r2SCAN+D3(BJ) run on rhombohedral ZrSn3Te8 (R-3m) finished: lowest optical phonon at the zone centre (negative if imaginary) = 18.12 cm⁻¹
PBEsol run on orthorhombic Nb5Al (Cmmm) finished: lowest optical phonon at the zone centre (negative if imaginary) = 105.4 cm⁻¹
LDA+U run on tetragonal CuAl2AsTe2 (I-4m2) finished: lowest optical phonon at the zone centre (negative if imaginary) = 56.32 cm⁻¹
r2SCAN run on In2Al2PSbAs2 (Pm) finished: lowest optical phonon at the zone centre (negative if imaginary) = 57.83 cm⁻¹
PET-OMAD-S (machine-learned potential) run on tetragonal TiZn2Al (P4/mmm) finished: volume = 14.6 Å³/atom
rVV10 run on monoclinic Sc2STeSe (P2/m) finished: shear modulus (Hill average) = 21.42 GPa, Young's modulus (Hill average) = 53.68 GPa, Poisson's ratio (Hill average) = 0.253
r2SCAN run on tetragonal Co2NiAl3 (P4/mmm) finished: lowest optical phonon at the zone centre (negative if imaginary) = 167.6 cm⁻¹
PBEsol run on orthorhombic Ni3Ag (Pmm2) finished: lattice constant a = 2.575 Å, lattice constant b = 4.153 Å, lattice constant c = 4.503 Å, density = 9.789 g/cm³, mean distance to the nearest neighbour = 2.480 Å, mean distance from Ni to its 12 nearest neighbours = 2.568 Å
PBEsol run on TaRu5Si4 (P4/mmm), at 4 GPa finished: lowest optical phonon at the zone centre (negative if imaginary) = 45.74 cm⁻¹
PET-OMat-S (machine-learned potential) run on tetragonal BaIrRhP2 (I-4m2) (remark: without LO-TO splitting) finished: top optical phonon = 371 cm-1
r2SCAN run on hexagonal Ni2InSn (P-6m2) finished: theoretical band gap = 0.00 eV
r2SCAN0 run on orthorhombic MgCdTe2 (Amm2) finished: theoretical band gap = 3.16 eV